The point defect Ga_Ge in hexagonal Y5Ge3 (P6_3/mcm, No. 193) (1-in-12 replacement) was studied in vdW-DF3-opt2, where its N(E) within ~0.4 eV of EF equals 0.643 states/eV per atom.
Within DFT-HSE06, a (010)-oriented surface of orthorhombic Al5CuPtSr (Imm2, No. 44) (thickness t = 7.3 Å) is found to have a computed Eg of 0.00 eV.
A (110)-oriented surface of tetragonal BeCN2 (I-42d, No. 122) (thickness t = 8.1 Å) was studied in r²SCAN+D4, where its EA equals 1.78 eV.
Within DFT-r2SCAN, the point defect H_i^{×} in trigonal tristrontium diphosphide (P-3m1, No. 164) (P-rich case, periodic cell with 30 atoms) (remark: doubtful: it relaxed to a cell whose proportions differ from the given one's by over 8%) is found to have a formation enthalpy of 1.01 eV.
A (100)-oriented surface of tetragonal Cu2AgMg (I-4m2, No. 119) (thickness t = 3.8 Å) was studied in DFT (LDA), where its work function equals 4.01 eV.
Nb4InC2P (P-6m2) was studied in DFT-PBEsol, where its N(E) within ~0.4 eV of EF equals 0.400 states/eV per atom.
Within DFT-PBEsol, the point defect Zn_Co (next to 10 Co and 2 Fe) in hexagonal Co5Fe (P-62m, No. 189) (1-in-30 replacement) is found to have a N(E) within ~0.4 eV of EF of 1.210 states/eV per atom, an electron spin polarization in an energy window around EF of -33.12 % and a maximum local spin moment of 2.424 μB.
The point defect Va_Ni^{×} (site 1 of 4) in monoclinic Ni7Sc3P4 (C2/m, No. 12) (supercell size: 28 atoms, reference: pure elements) was studied in r²SCAN+rVV10, where its formation enthalpy equals 1.46 eV.